Calculated properties

compound	case	method	remark	result
β-Si3N4(0001) with Cl and NH coverages of 6.0 and 6.0 nm⁻²	etch step (*N)2(*NH)SiCl + HF(g) + NH3(g) → (*N)2SiClF + *NH2 + NH3(g) (HF breaking the Si-N back bond (to *NH), with NH3 as the proton's relay), computational cell spanning 1.50 nm² in the surface plane	RPBE//r²SCAN+rVV10	not checked against measurements; other bonds change too; the path runs on past a lower adduct	reaction energy (from the separated reactants to the separated products) 1.77 eV; reaction energy (from the separated reactants to the adsorbed products, before desorption) 1.90 eV; desorption energy of the gaseous product -0.13 eV
dissociation of adsorbed CHCHCCHCCH into adsorbed CHCHCCHCC and H on Ir(100)	-	RPBE//rev-vdW-DF2	not checked against measurements	reaction energy (each species adsorbed separately) 0.23 eV
otherwise bare Ge(001)-(2×1)	reaction SiH2Cl* → SiH2* + Cl* (decomposition of an adsorbed fragment; the group's Cl moves to a surface Ge atom that is bonded to its site, and its Si atom bonds to a surface Ge atom that is bonded to its site) at neighbouring atoms of two dimers in one row (Ge-SiH2Cl and Ge-Cl), cell cross-section 2.56 nm² parallel to the surface	r²SCAN+rVV10	not checked against measurements; the reference surface relaxed to a lower form	reaction energy 0.28 eV; reaction energy (to the product, at the best site found) 0.10 eV
the reaction SiCl2OCH(CH3)2* → CH3CH(CH3)O* + SiCl2* on Si/Ti-terminated C54-TiSi2(131) (axes a < b < c)	-	RPBE//rev-vdW-DF2	not checked against measurements	reaction energy (each species adsorbed separately) -0.79 eV
reaction cyclo[C(CH3)(Si)CHCHCHCH]* → (MeCp)* + Si* on Si-terminated ZrSi2(021) (axes c < a < b)	-	rev-vdW-DF2	not checked against measurements	reaction energy (each species adsorbed separately) -0.30 eV
(01-12) facet of InF3	ligand transfer F* + SiHCl(CH3)2 → H* + SiFCl(CH3)2, which hands H to a top In atom (originally bonded to 6 F), simulation cell with a 1.17 nm² cross-section parallel to the surface	RPBE//r²SCAN+rVV10	not checked against measurements; other bonds change too	reaction energy (from the separated reactants to the separated products) -0.30 eV; reaction energy (from the separated reactants to the adsorbed products, before desorption) -0.32 eV; desorption energy of the gaseous product 0.01 eV
reaction H2* + Cl* → HCl* + H* on Si-terminated NiSi2(111) precovered with 9.5 Cl per nm²	1.15 nm² of surface per periodic cell	RPBE//rev-vdW-DF2	not checked against measurements; the surface itself rearranges	reaction energy (each species adsorbed separately) -0.53 eV
reaction Ru(dmbd)* → Ru(CH3C(CH)C(CH2)CH3)* + H* on Al/Ru-terminated RuAl(110)	dmbd: 2,3-dimethylbutadiene	rev-vdW-DF2	this method puts whole depositions too far uphill	reaction energy (each species adsorbed separately) -0.17 eV
dissociation of adsorbed H2O into adsorbed OH and H on O-covered, Si-terminated tetragonal WSi2(112) (14.5 O nm⁻²)	1.24 nm² of surface per periodic cell	optB88-vdW//rev-vdW-DF2	not checked against measurements; the surface itself rearranges; the layer rearranges into a higher form than its reference, and a lower one may exist; the layer rearranges into a lower form than its reference; the layer has a lower arrangement that the search missed; may include a further rebuilding of the surface	reaction energy (each species adsorbed separately) -1.02 eV
AlHI2* dissociating to AlI2* + H* on Al/Cu-terminated θ-CuAl2(101)	-	rev-vdW-DF2	this method puts whole depositions too far uphill	reaction energy (each species adsorbed separately) -0.09 eV
surface dissociation step C2H6(ad) → 2 CH3(ad) on tungsten(110)	-	optB88-vdW//rev-vdW-DF2	not checked against measurements	reaction energy (each species adsorbed separately) -0.75 eV
dissociation of adsorbed CH2CHCH(CH2)O into adsorbed CH2CHCHCH2 and O on Rh(100)	-	r²SCAN+rVV10//rev-vdW-DF2	not checked against measurements	reaction energy (each species adsorbed separately) -0.84 eV